[GGA-PBE] Li5AlSi [R3m]: crystal density = 1.39 g/cm³, E_hull (compound itself excluded from the hull) = 5 meV atom⁻¹, E_coh per atom = 2.51 eV/atom, D(EF) = 0.18 per eV per atom
[r²SCAN+rVV10] Cl7Mn2Mo [C2, No. 5]: crystal density = 3.25 g/cm³, E_coh per atom = 3.68 eV/atom
[HSE] NH4Br [P-43m]: computed energy band gap = 5.50 eV
[r²SCAN+U] Fe3Li5O10Si2 [P-1, No. 2]: cell volume per atom = 8.4 Å^3/atom
[r²SCAN+U, with Eu³⁺ and U = 5 eV] Eu(OH)2Cl [P21/m], U: 5, valence: 3: position of the highest occupied 4f level (r2SCAN+U) = -3.9 eV, position of the lowest unoccupied 4f level (r2SCAN+U) = 1.9 eV
[r²SCAN+rVV10] Sb3SnZr5 [Cmcm, No. 63]: cell volume per atom = 22.0 Å^3/atom
[GGA-PBE] Mn3Be [Pm-3n]: crystal density = 7.26 g/cm³, E_hull (compound itself excluded from the hull) = -1 meV atom⁻¹, E_coh per atom = 3.96 eV/atom, D(EF) = 0.80 per eV per atom
[r²SCAN+U] La2CoMnO6 [R-3]: crystal density = 6.86 g/cm³, E_hull (compound itself excluded from the hull) = -34 meV atom⁻¹
[r²SCAN+rVV10] ZrTe5 (zirconium pentatelluride) [Cmcm, No. 63]: total magnetic moment per atom = 0.00 μ_B/atom
[r²SCAN] NiMo2O7 [R-3]: heat of formation = -1.91 eV/atom
[r²SCAN] LaPdAuSn2 [P4/nmm]: modulus of rigidity (G) = 10 GPa, Young's modulus of elasticity = 28 GPa
[r²SCAN+rVV10] Au2BaSe2 [C2/m, No. 12]: crystal density = 8.39 g/cm³, E_hull (compound itself excluded from the hull) = 46 meV atom⁻¹, E_coh per atom = 4.00 eV/atom